{"compound": "CaCdW2O8", "space_group": "I-4, No. 82", "method": "r²SCAN+rVV10", "net magnetization [μB/atom]": 0.00}
{"compound": "Nb3Ge2", "space_group": "P63/mcm", "method": "r²SCAN", "net magnetization [μB/atom]": 0.00}
{"compound": "CuScW2O8", "space_group": "P2/c, No. 13", "method": "r²SCAN", "net magnetization [μB/atom]": 0.00}
{"compound": "ErCu4Be", "space_group": "P-6m2, No. 187", "method": "r²SCAN", "remark": "4f moments left out", "net magnetization [μB/atom]": 0.00}